Relaxed structures from a DFT study of these cases:
- a Si dangling bond (backed by two C and one N) with Sb in place of the Si near the interface of nitrided SiO2 on 4H-SiC(11-20)
- a Si dangling bond (backed by two C and one N) near the interface of nitrided SiO2 on 4H-SiC(11-20)

They can include metastable forms and reference structures, such as a clean host or a free molecule. Learned potentials proposed many of the starting structures, and made any amorphous part.

A periodic cell (C68H3N12O60SbSi106, charge -2), relaxed in HSE06:
250
Lattice="10.6618 0 0 0 10.0772 0 0.2082 1.0451 27.3764" pbc="T T T"
Si 2.633 0.165 0.616
C 2.722 2.127 0.576
Si 8.014 0.402 0.74
Si 0.948 2.878 0.657
Si 9.951 5.384 0.71
Si 6.197 7.813 0.733
C 6.303 9.687 0.715
Si 6.263 2.848 0.802
Si 4.592 5.278 0.8
Si 0.94 7.838 0.787
N 7.848 2.149 0.917
N 0.875 4.64 0.864
N 6.212 4.599 0.91
N 4.629 7.029 0.92
N 10.017 7.133 0.912
N 1.007 9.6 0.862
C 0.039 2.121 2.137
C 8.934 4.662 2.135
C 3.621 9.651 2.131
Si 0.077 0.232 2.185
Si 5.377 0.257 2.215
Si 3.581 2.738 2.217
Si 8.909 2.771 2.187
C 3.582 4.634 2.229
Si 1.819 5.266 2.219
Si 7.165 5.277 2.215
C 1.88 7.146 2.224
C 7.21 7.164 2.158
Si 3.651 7.744 2.223
Si 8.985 7.793 2.195
C 8.964 9.695 2.157
C 5.344 2.139 2.252
Si 2.72 0.21 3.72
Si 8.07 0.242 3.741
C 2.691 2.109 3.727
C 8.062 2.143 3.744
Si 0.917 2.744 3.733
Si 9.823 5.276 3.739
C 9.835 7.177 3.75
Si 6.302 7.791 3.744
C 0.94 9.679 3.74
C 6.288 9.683 3.729
Si 6.271 2.759 3.772
C 0.935 4.637 3.751
C 6.286 4.653 3.762
Si 4.496 5.266 3.775
C 4.522 7.167 3.769
Si 0.96 7.786 3.763
Si 0.061 0.231 5.29
Si 5.395 0.231 5.28
C 0.048 2.124 5.269
C 5.379 2.125 5.281
Si 3.599 2.741 5.282
Si 8.938 2.753 5.288
C 3.605 4.631 5.288
C 8.941 4.643 5.269
Si 1.829 5.263 5.295
Si 7.167 5.274 5.3
C 1.846 7.161 5.282
C 7.18 7.168 5.272
Si 3.623 7.787 5.299
Si 8.953 7.792 5.291
C 3.616 9.676 5.259
C 8.947 9.68 5.269
C 2.715 2.122 6.808
C 8.045 2.127 6.798
Si 0.939 2.745 6.822
Si 6.271 2.749 6.826
C 0.943 4.634 6.818
C 6.275 4.64 6.819
Si 4.499 5.265 6.833
Si 9.832 5.271 6.823
C 4.508 7.162 6.82
C 9.841 7.164 6.808
Si 0.954 7.786 6.823
Si 6.284 7.79 6.819
C 0.95 9.675 6.816
C 6.28 9.677 6.804
Si 2.724 10.306 6.818
Si 8.057 10.312 6.82
C 5.378 2.126 8.337
C 10.71 2.12 8.339
Si 8.934 2.747 8.349
C 8.941 4.636 8.34
C 1.845 7.158 8.336
C 7.176 7.163 8.333
C 3.615 9.676 8.343
C 8.946 9.674 8.339
Si 3.603 2.745 8.365
C 3.607 4.635 8.351
Si 1.831 5.262 8.367
Si 7.168 5.268 8.364
Si 3.619 7.787 8.366
Si 8.951 7.786 8.353
Si 5.392 10.312 8.353
Si 10.719 10.305 8.37
C 8.053 2.131 9.849
C 2.699 2.12 9.884
Si 0.92 2.733 9.906
Si 6.276 2.745 9.888
C 0.937 4.623 9.886
C 6.276 4.639 9.882
Si 4.504 5.266 9.896
Si 9.821 5.25 9.905
C 9.846 7.146 9.859
C 4.518 7.164 9.886
Si 0.955 7.778 9.879
Si 6.295 7.792 9.883
C 0.951 9.668 9.9
C 6.286 9.679 9.865
Si 2.722 10.303 9.901
Si 8.065 10.321 9.9
C 5.351 2.145 11.386
C 10.701 2.108 11.427
Si 3.587 2.749 11.433
C 3.613 4.644 11.414
C 8.93 4.618 11.431
Si 1.824 5.244 11.432
Si 7.164 5.264 11.436
C 1.857 7.15 11.38
C 7.186 7.165 11.391
Si 3.634 7.783 11.437
Si 8.975 7.781 11.405
C 3.618 9.68 11.427
C 8.955 9.656 11.404
Si 5.409 10.327 11.407
Si 8.897 2.708 11.475
Si 10.713 10.293 11.469
C 7.949 2.038 12.84
Si 6.306 2.735 12.948
C 9.896 7.148 12.91
Si 0.993 7.769 12.931
C 6.294 9.668 12.93
C 2.667 2.132 12.995
Si 0.867 2.687 13.029
C 0.922 4.601 12.98
C 6.272 4.645 12.993
Si 4.494 5.268 12.976
Si 9.823 5.252 12.98
C 4.565 7.154 12.991
Si 6.33 7.796 12.955
C 0.962 9.644 13.04
Si 2.704 10.327 12.973
Si 8.074 10.332 12.964
N 5.225 2.121 14.211
N 2.035 7.099 14.173
N 7.324 7.162 14.249
N 3.495 4.61 14.282
N 9.019 9.568 14.292
Si 5.358 10.449 14.332
N 10.707 1.93 14.353
Si 3.654 2.855 14.416
Si 1.885 5.372 14.391
Si 7.263 5.395 14.424
Si 3.59 7.818 14.439
Si 8.956 7.824 14.392
C 3.656 9.679 14.445
Si 10.598 10.309 14.524
C 8.997 4.815 14.579
H 3.139 10.036 15.344
Sb 9.233 2.863 15.611
O 6.314 10.093 15.58
O 9.731 7.222 15.699
O 6.426 4.982 15.759
O 0.98 5.272 15.75
Si 10.015 5.579 15.922
O 4.133 7.331 15.903
O 3.178 2.517 15.966
O 0.419 9.875 16.086
O 4.146 4.695 17.111
Si 6.365 10.005 17.149
Si 5.727 5.067 17.175
Si 3.336 3.327 17.363
Si 4.612 7.592 17.412
O 9.526 5.478 17.496
O 5.104 9.114 17.625
O 7.723 9.314 17.627
Si 0.517 9.946 17.696
O 6.386 1.384 17.8
O 5.815 6.569 17.758
O 1.907 3.574 18.043
O 0.422 1.399 18.18
O 6.41 4.006 18.186
O 1.925 9.385 18.28
O 4.216 2.531 18.488
O 3.433 7.325 18.493
O 10.055 9.156 18.582
Si 5.822 2.588 18.671
Si 0.912 2.701 18.954
Si 9.895 5.125 18.997
Si 8.511 9.303 19.017
O 10.278 3.587 19.32
Si 2.748 8.501 19.347
O 0.513 6.029 19.441
O 7.916 8.065 19.871
O 8.25 10.619 19.947
O 8.677 5.532 20.009
O 3.941 9.336 20.055
O 6.306 2.394 20.194
O 1.736 2.283 20.298
O 1.836 7.93 20.567
Si 0.707 6.818 20.825
Si 8.482 6.915 20.827
Si 7.192 1.266 20.932
O 9.948 7.449 21.302
Si 4.54 9.841 21.452
O 6.116 10.234 21.456
Si 2.309 1.895 21.73
O 3.698 1.09 21.796
O 1.077 5.77 22.013
O 8.042 2.021 22.1
O 7.509 6.687 22.093
O 1.161 1.01 22.475
O 4.306 8.662 22.54
O 2.631 3.196 22.652
O 9.703 4.136 22.685
Si 8.327 3.312 23.035
O 7.017 4.272 22.955
Si 0.19 5.175 23.224
Si 6.846 5.846 23.31
O 5.303 6.357 23.535
Si 4.931 7.931 23.827
O 10.164 6.366 24.038
O 6.384 8.566 24.073
Si 1.013 10.864 24.064
Si 2.314 3.401 24.219
O 1.199 4.547 24.309
O 10.125 10.749 24.437
O 1.884 9.601 24.528
O 8.562 2.798 24.562
O 7.66 6.019 24.711
O 1.649 2.063 24.829
O 7.555 10.539 25.027
O 3.605 3.743 25.11
O 3.987 8.248 25.117
O 8.876 8.276 25.076
Si 8.884 1.354 25.197
Si 9.074 6.676 25.161
Si 7.422 8.953 25.216
Si 2.831 9.188 25.769
Si 4.045 3.99 26.643
O 9.514 6.133 26.615
O 6.893 8.414 26.633
O 3.38 10.498 26.616
O 9.159 1.337 26.78
O 5.595 3.472 26.845
H 0.423 3.618 26.793
O 1.88 8.378 26.795
O 4.118 5.616 26.862
H 5.971 11.076 27.202

A periodic cell (C68H3N12O60SbSi106, charge -1, net moment 1 μB), relaxed in HSE06:
250
Lattice="10.6618 0 0 0 10.0772 0 0.2082 1.0451 27.3764" pbc="T T T"
Si 2.635 0.167 0.617
C 2.724 2.128 0.579
Si 8.016 0.402 0.743
Si 0.951 2.879 0.658
Si 9.954 5.385 0.705
Si 6.2 7.813 0.732
C 6.305 9.687 0.718
Si 6.264 2.849 0.803
Si 4.593 5.28 0.801
Si 0.942 7.839 0.789
N 7.849 2.149 0.924
N 0.876 4.64 0.868
N 6.213 4.6 0.915
N 4.631 7.03 0.924
N 10.018 7.133 0.916
N 1.009 9.601 0.867
C 0.041 2.123 2.143
C 8.936 4.663 2.136
C 3.622 9.653 2.136
Si 0.079 0.234 2.186
Si 5.378 0.259 2.216
Si 3.583 2.739 2.217
Si 8.911 2.772 2.19
C 3.584 4.636 2.233
Si 1.82 5.268 2.219
Si 7.167 5.279 2.215
C 1.882 7.148 2.229
C 7.212 7.166 2.162
Si 3.652 7.746 2.224
Si 8.986 7.794 2.196
C 8.966 9.697 2.163
C 5.346 2.141 2.257
Si 2.722 0.213 3.721
Si 8.072 0.244 3.743
C 2.693 2.111 3.733
Si 0.919 2.746 3.733
Si 9.825 5.278 3.738
Si 6.303 7.793 3.744
C 0.942 9.681 3.746
C 6.29 9.685 3.734
C 8.064 2.146 3.753
Si 6.273 2.761 3.774
C 0.937 4.639 3.756
C 6.287 4.655 3.767
Si 4.498 5.269 3.775
C 4.523 7.169 3.774
C 9.836 7.179 3.756
Si 0.962 7.788 3.764
Si 0.063 0.234 5.29
Si 5.397 0.234 5.28
C 0.05 2.127 5.276
C 5.381 2.128 5.289
Si 3.601 2.744 5.283
Si 8.94 2.756 5.293
C 3.607 4.634 5.294
C 8.942 4.646 5.276
Si 1.83 5.267 5.295
Si 7.168 5.277 5.3
C 1.847 7.164 5.288
C 7.181 7.171 5.277
Si 3.625 7.79 5.299
Si 8.954 7.795 5.293
C 3.618 9.679 5.264
C 8.949 9.683 5.276
C 2.717 2.126 6.816
C 8.048 2.131 6.815
Si 0.941 2.749 6.822
Si 6.273 2.754 6.827
C 0.945 4.638 6.823
C 6.277 4.644 6.826
Si 4.5 5.269 6.832
Si 9.834 5.274 6.824
C 4.51 7.166 6.826
C 9.842 7.168 6.817
Si 0.955 7.79 6.824
Si 6.285 7.793 6.818
C 0.951 9.678 6.822
C 6.281 9.681 6.809
Si 2.725 10.31 6.817
Si 8.058 10.315 6.82
C 5.381 2.131 8.346
C 10.713 2.124 8.348
C 1.846 7.163 8.344
C 7.177 7.168 8.34
C 3.616 9.681 8.35
C 8.948 9.679 8.347
Si 3.606 2.75 8.365
Si 8.937 2.751 8.361
C 3.609 4.64 8.358
C 8.943 4.64 8.351
Si 1.833 5.268 8.365
Si 7.17 5.274 8.364
Si 3.62 7.791 8.365
Si 8.952 7.79 8.355
Si 5.393 10.316 8.35
Si 10.722 10.309 8.37
C 2.707 2.126 9.896
C 8.051 2.135 9.88
Si 0.926 2.74 9.903
Si 6.275 2.754 9.887
C 0.94 4.63 9.89
C 6.278 4.646 9.89
Si 4.504 5.272 9.895
Si 9.825 5.259 9.905
C 4.518 7.17 9.892
C 9.846 7.155 9.872
Si 0.958 7.783 9.882
Si 6.294 7.797 9.881
C 0.953 9.673 9.907
C 6.287 9.684 9.869
Si 2.726 10.308 9.9
Si 8.065 10.321 9.895
C 5.369 2.149 11.4
C 10.703 2.115 11.428
Si 3.593 2.755 11.441
C 3.619 4.648 11.423
C 8.928 4.63 11.442
Si 1.829 5.249 11.428
Si 7.16 5.277 11.437
C 1.858 7.154 11.389
C 7.185 7.175 11.399
Si 3.636 7.789 11.437
Si 8.974 7.791 11.409
C 3.621 9.686 11.433
C 8.953 9.672 11.414
Si 5.408 10.329 11.402
Si 8.91 2.725 11.48
Si 10.72 10.299 11.467
C 7.99 2.082 12.94
C 9.895 7.165 12.929
Si 1.002 7.771 12.938
C 6.298 9.686 12.931
C 2.669 2.136 13.008
Si 0.873 2.693 13.015
Si 6.287 2.753 12.958
C 0.921 4.607 12.976
C 6.275 4.659 13.007
Si 4.489 5.278 12.982
Si 9.831 5.271 12.969
C 4.562 7.163 12.997
Si 6.324 7.808 12.953
C 0.972 9.645 13.043
Si 2.713 10.33 12.977
Si 8.078 10.327 12.969
N 5.225 2.132 14.224
N 2.027 7.097 14.196
N 10.676 1.927 14.324
N 3.49 4.617 14.29
N 7.32 7.182 14.258
N 9.025 9.593 14.307
Si 5.356 10.455 14.34
Si 3.649 2.862 14.431
Si 1.881 5.368 14.39
Si 7.247 5.426 14.441
Si 3.591 7.819 14.449
Si 8.944 7.848 14.396
C 3.658 9.682 14.454
Si 10.632 10.3 14.528
C 8.997 4.821 14.582
Sb 8.937 2.747 15.25
H 3.145 10.042 15.354
O 6.332 10.113 15.577
O 0.932 5.225 15.729
O 9.694 7.241 15.728
O 6.44 4.991 15.782
Si 10.003 5.63 15.908
O 4.149 7.327 15.9
O 3.168 2.522 15.975
O 0.444 9.869 16.078
O 4.145 4.694 17.113
Si 5.723 5.073 17.198
Si 6.364 10.014 17.152
Si 3.336 3.327 17.38
O 9.55 5.275 17.43
Si 4.608 7.6 17.416
O 5.101 9.125 17.612
O 7.727 9.328 17.616
Si 0.524 9.962 17.697
O 6.389 1.404 17.78
O 5.809 6.576 17.769
O 0.411 1.428 18.137
O 1.903 3.575 18.053
O 6.406 4.008 18.201
O 1.93 9.416 18.29
O 4.216 2.528 18.495
O 3.412 7.335 18.471
O 10.055 9.166 18.564
Si 5.823 2.586 18.685
Si 0.928 2.683 18.978
Si 9.89 5.085 18.982
Si 8.511 9.304 19.014
Si 2.741 8.506 19.349
O 10.295 3.567 19.357
O 0.478 6.043 19.38
O 7.907 8.056 19.84
O 8.649 5.526 19.939
O 8.252 10.616 19.944
O 3.945 9.314 20.061
O 6.307 2.375 20.199
O 1.76 2.231 20.293
O 1.812 7.918 20.543
Si 0.684 6.802 20.79
Si 8.458 6.894 20.795
Si 7.195 1.25 20.944
O 9.924 7.422 21.27
Si 4.549 9.815 21.462
O 6.125 10.208 21.451
Si 2.324 1.87 21.742
O 3.712 1.067 21.804
O 1.053 5.737 21.959
O 8.043 2.004 22.107
O 7.487 6.653 22.056
O 1.168 0.995 22.48
O 4.312 8.636 22.543
O 2.645 3.18 22.644
O 9.689 4.132 22.675
Si 8.322 3.3 23.041
O 7.008 4.252 22.954
Si 0.186 5.167 23.201
Si 6.845 5.829 23.302
O 5.307 6.342 23.545
Si 4.938 7.916 23.838
O 10.18 6.369 24.017
O 6.391 8.553 24.074
Si 1.018 10.858 24.072
Si 2.321 3.398 24.211
O 1.205 4.545 24.278
O 10.131 10.743 24.444
O 1.893 9.598 24.534
O 8.566 2.792 24.566
O 7.682 6.01 24.686
O 1.652 2.064 24.826
O 7.559 10.531 25.029
O 3.604 3.746 25.109
Si 9.091 6.672 25.145
O 3.996 8.244 25.126
O 8.883 8.271 25.071
Si 8.887 1.347 25.201
Si 7.429 8.945 25.217
Si 2.839 9.185 25.776
Si 4.046 3.992 26.642
O 9.528 6.133 26.605
O 6.902 8.41 26.636
O 3.385 10.496 26.622
O 9.161 1.335 26.785
O 5.596 3.473 26.848
H 0.423 3.618 26.795
O 1.886 8.377 26.801
O 4.119 5.617 26.866
H 5.973 11.077 27.204
